DFT-HSE06 predicts that the lead cadmium telluride Pb4CdTe5 [I4/m, #87] has a volume of 33 A^3/atom.

DFT-PBEsol predicts that RbK3N4F2 [Cm, #8] has a volume of 19 A^3/atom.

DFT-r2SCAN predicts that ScIn2AlN4 [R3m] (+1% biaxial strain in the (0001) plane) has a volume of 11 A^3/atom.

DFT-r2SCAN gives AgInC4P2N2 [Cmm2] a volume of 30 A^3/atom.

MACE-MPA-0 (machine-learned potential) predicts that intermetallic HfFePt2 [P4/mmm, #123] has a volume of 15 A^3/atom.

vdW-DF-cx predicts that NiAl3 [Cmcm] has a volume of 15 A^3/atom.

DFT-PBEsol predicts that intermetallic Zr2VTa [R-3m, #166] (remark: not the ground state) has a volume of 19 A^3/atom.

DFT-PBEsol gives magnesium metastannate (MgSnO3) [C2/m, #12] a volume of 12 A^3/atom.